Computed values

Formula  Symmetry  Method  Result
HgLi2Se2  No. 156  r2SCAN+rVV10  mass per unit volume 5.89 g cm⁻³; energy above the lowest-energy combination of other phases 43 meV atom⁻¹; cohesion energy 2.79 eV/atom
CoZnLa2O6  No. 148  r2SCAN  mass per unit volume 7.15 g cm⁻³; cohesion energy 5.69 eV/atom